Simulation summary

Within r2SCAN, Mo3Cr5 (Cmmm) is found to have a bulk resistivity times mean free path along the axis where the product is largest of 67.2 ×10⁻¹⁶ Ω m².

Sr4Nb3O10(PO4) (P1) was studied in HSE06, where its computed direct band gap equals 4.23 eV and its computed band gap with SOC equals 3.55 eV.

Within r2SCAN, HfTa2Ga2 (P4/mbm) is found to have a density of states at the Fermi energy of 0.52 per eV per atom.

Within r²SCAN+rVV10, RbLiSnSe3 (P21/m) is found to have a conduction-band density-of-states effective mass of 0.27 m₀, an effective density of states in the conduction band at room temperature of 3.5e+18 per cm³, an energy separation between the two lowest conduction bands of 0.19 eV, a hole effective mass m_p* of 0.97 m₀, a density of states effective mass of holes of 1.8 m₀ and an effective DOS N_v (T = 300 K) of 5.8e+19 per cm³.